We ran PBEsol on r²SCAN geometries on interstitial Ir (Ir_i) diffusion in hafnium (Hf) in #194 (remark: the same calculation in r2SCAN missed its lab check; a lower path may be missing) and found that its maximum saddle-point energy along the path, referenced to the guest atom on a substitutional site is 2.02 eV.